DFT results

1. trigonal hafnium titanium palladium oxide (Hf$_8$Ti$_8$Pd$_{48}$O) [P3m1, no. 156], without spin polarization: DFT (r2SCAN) formation energy per atom -0.76 eV/atom